Calculated properties

* Zr4Pt2NiPd (Pm), +1.6% biaxial strain in the (001) plane: PBEsol cell volume per atom 18 Å³ per atom
* Ag2 Cd1 S2 Se1 Sn1 Te1 (Cm), +2.4% uniaxial strain along [010]: HSE06 cell volume per atom 28 Å³ per atom